Computed values

Task: estimate the diffusion Monte Carlo on cohesion (with LDA's fixed nodes, against r²SCAN) result for Be9BO9N (space group No. 156).
Answer: correction by diffusion Monte Carlo to the cohesive energy -0.20 eV per atom